First-principles data

[r²SCAN] Y3VO6 (space group Cmc21, #36): formation energy per atom = -3.52 eV atom⁻¹